Compound & Space group & System & Method & Result \\
\hline
Ga1 La1 Mg1 & P-62m, no. 189 & (11-21)-oriented surface & r2SCAN+rVV10 & γ_surf 1.11 J/m^2 \\
O6 Sc1 Y3 & R-3, no. 148 & - & r²SCAN & calculated density 4.80 g/cm^3; ΔE vs. competing phases -5 meV/atom; cohesive energy 7.22 eV/atom \\